Si nitride Si-N scission by H3PO4 (Si(NH2)3-NHSiF3 cluster, aqueous phase), explicit solvation by 3 further H2O, 1 mol dm⁻³ etchant, by an associative mechanism
functional: ωB97M-V/C-PCM//B3LYP-D4
remark: this method missed its lab check
Gibbs free energy of association of the separated reactants into the reactant complex at 25 °C: 1.8 kJ/mol
ΔG_TS1 relative to the sum of the isolated reactants (Si–O bond making, T = 25 °C): 34.5 kJ/mol
ΔG of the first intermediate (adduct) vs. separated reactants at 25 °C: 34.6 kJ/mol
ΔG(separated reactants → TS2) at 25 °C with 3 H transfers in TS2: 36.3 kJ/mol
ΔG of the second intermediate vs. separated reactants (adduct, 25 °C): -34.6 kJ/mol
G(TS3, H transfer) − G(isolated reactants) at 25 °C: 43.7 kJ/mol

Ag_Ni in the outermost plane of δ-Ni2Si(100) (Ni termination), shortest axis b, longest axis c
functional: rev-vdW-DF2
remark: this method missed its lab check on pure metals
energy change on moving the impurity to this site from an equivalent site 4.4 Å below the surface: -1.30 eV

gaseous B(GeH3)Cl2⁻, doublet, anion of: dichloro(germyl)borane
functional: ωB97X-D3(BJ)
zero-point energy correction: 0.764 eV
lowest normal-mode frequency (harmonic): 106 cm-1
maximum harmonic vibrational wavenumber: 2078 cm-1

interstitial hydrogen in amorphous indium gallium zinc oxide (In:Ga:Zn = 4:1:1)
functional: HISS
remark: a learned potential made the glass; not checked against measurements; only 5 of 28 sites gave a value; in r2SCAN it would probably ionise first at most sites; a larger cell would probably lower r2SCAN's barrier at most sites
σ over sites of the lowest single-hop barrier for metal-bonded H to hydroxyl, charge -1: 0.60 eV